PET-OMat-S (machine-learned potential) gives GeSi2C2Sn (No. 8) a bulk modulus K of 118 GPa.
DFT-LDA gives Zn4SiGe3N8 (No. 1) a reciprocal of the direction-averaged inverse hole effective mass of 1.167 mₑ.
RPBE gives Pt3RbCsS4 (No. 42) (remark: doubtful: it relaxed to a cell whose proportions differ from the given one's by over 8%) an E_form of -0.71 eV/atom.
MACE-MPA-0+D3(BJ) (machine-learned potential) gives a P_{Te} center in Ga4TeSe2S (No. 156) (1 in every 4 substituted) a substitution energy E_sub of 0.42 eV.
r2SCAN meta-GGA predicts that a neutral Zn_{Cd} center (site 2 of 2) in Zn3CdO4 (No. 156) (supercell size: 48 atoms) has a mean outward displacement of first-shell atoms from the defect site of -0.188 Å and a largest displacement of a host atom of 0.242 Å.
r2SCAN meta-GGA predicts that a neutral N vacancy (next to 2 Nb and 4 V) in NbVN2 (Pmm2) (32-atom cell) has a density of states within about 0.4 eV of the Fermi energy of 0.229 states/eV per atom, a DOS spin polarization near E_F of 19.08 %, a net spin magnetisation per cell of 1.047 μ_B and a maximum site-projected spin moment of 0.338 μ_B.
DFT (PBEsol) predicts that the (110) surface of TiNbRu2 (Fm-3m) (4.4 Å film) has a work function of 4.40 eV.
DFT-LDA gives a (10-10)-cut slab of PtTe (t ≈ 7 Å, outermost Te atoms replaced with Se) a density of states within about 0.2 eV of the Fermi energy of 0.642 states/eV per atom.
DFT-LDA gives a Ni_{Al} center (next to 10 Al and 3 Co) in Al5Co2 (No. 194) (1 in every 20 substituted) a density of states within about 0.4 eV of the Fermi energy of 0.447 states/eV per atom.
DFT (PBEsol) gives SnTiO4 (No. 65) a lattice parameter a of 6.633 Å, a b-axis length of 6.653 Å, a c-axis lattice parameter of 3.071 Å, a theoretical density of 5.651 g/cm³, a ⟨d_NN⟩ of 1.980 Å and a mean bond length at the Sn site for 6-fold coordination of 2.061 Å.
DFT (PBE) predicts that the (100) facet of TiHfN2 (No. 129) (thickness t = 6.3 Å) has a density of states within about 0.2 eV of the Fermi energy of 0.541 states/eV per atom.
r²SCAN+rVV10 gives 2H-molybdenum ditelluride (No. 194) an electron effective mass of 0.51 mₑ.
DFT-LDA predicts that the (10-10) facet of wurtzite zinc selenide (No. 186) (thickness t = 13.8 Å) (remark: doubtful: it includes the strain energy of another functional's geometry) has a surface energy of 0.47 J/m2. In the lab, ZnSe (F-43m) shows a surface energy of 0.6 J/m² ((110) face, fracture energy, fracture experiments).
DFT (PBEsol) gives the (100) surface of Ag2NiSn (Pmn21) (4.6 Å film) a calculated band-gap energy of 0.00 eV.
r2SCAN meta-GGA gives a (001) film of ThGe2 (about 10 Å thick) a calculated band-gap energy of 0.00 eV.
r²SCAN+D4 predicts that a neutral V_{Al} center in cubic cesium hexafluoroaluminate (No. 225) (supercell size: 40 atoms) has a net spin magnetisation per cell of 3 μ_B and a maximum site-projected spin moment of 0.406 μ_B.